At the r2SCAN+rVV10 level, Ge₂TeS₆ (space group P2₁/c) shows a magnetic moment of 0.0 μB/atom.
According to r2SCAN+rVV10, CuCoAuSe₃ (space group C2/m) has a magnetic moment of 0.0 μB/atom.
According to r2SCAN+rVV10, KSnAs (space group P6₃mc) has a magnetic moment of 0.0 μB/atom.
According to r2SCAN+U+rVV10, TiO(SO₃) (space group Pnma) has a magnetic moment of 0.0 μB/atom.
At the r2SCAN+rVV10 level, YMnTe₃ (space group Cmcm) shows a magnetic moment of 0.8 μB/atom.
According to r²SCAN, Zr₆AlGe (space group P4₂) (remark: the magnetic order is undecided) has a magnetic moment of 0.0 μB/atom.
According to r2SCAN+rVV10, Tl₃SrBiTe₄ (space group Cm) has a magnetic moment of 0.0 μB/atom.
According to r²SCAN, CaGa₂O₄ (space group Fd3̄m) has a magnetic moment of 0.0 μB/atom.
According to r2SCAN+rVV10, AgCuPtS₂ (space group I4/mmm) has a magnetic moment of 0.0 μB/atom.
At the r²SCAN level, BaCu₄N₂ (space group C2/m) shows a magnetic moment of 0.0 μB/atom.
According to r²SCAN, Ga₂O₃ (space group C2/m) has a magnetic moment of 0.0 μB/atom.
According to r2SCAN+U, NiO₂ (space group Pa3̄) has a magnetic moment of 0.0 μB/atom.
According to r2SCAN+rVV10, CoTi2Te5 (space group P3m1) (remark: the magnetic order is undecided) has a magnetic moment of 0.0 μB/atom.
According to r2SCAN+U, grattarolaite (Fe3O3(PO4)) (space group R3m) has a magnetic moment of 0.0 μB/atom.
According to r²SCAN, Cr₃C₂ (space group Cmcm) has a magnetic moment of 0.0 μB/atom.
At the r2SCAN+rVV10 level, YZr2NbFe8 (space group P-4m2) shows a magnetic moment of 1.2 μB/atom.